Simulation summary

compound  symmetry  theory  result  measured
Ni8Zn36Ga5  #215  r²SCAN  shear elastic modulus 65.7 GPa; E 166 GPa; transverse contraction ratio 0.26; crystal density 7.93 g cm⁻³; bulk modulus −V(∂P/∂V) 115 GPa; universal anisotropy index A^U 0.19  density 7.6 g/cm³ (cubic, X-ray diffraction)
Pd5Cu5Au2  #12  r²SCAN  bandgap calculated with spin–orbit coupling (SOC) 0.00 eV  -
Tl2Mn(SO4)2·6H2O  #14  r2SCAN+U+rVV10  stiffness matrix element C46 0.9 GPa  -
Sr3SnBi4  #31  r2SCAN+rVV10  density of electronic states at εF 0.53 per eV per atom  -
Ni2PdTe6  #162  r2SCAN+rVV10  density of electronic states at εF 0.46 per eV per atom  -
TlRuH2F8  #12  r2SCAN+rVV10  ΔHf -1.92 eV per atom  -
Ca4Mg3Cu2  #12  r²SCAN  ΔHf -0.07 eV per atom  -
Ca2Sn2As3  #12  r2SCAN+rVV10  As 4p-band center vs. EF (occupied states) -2.62 eV  -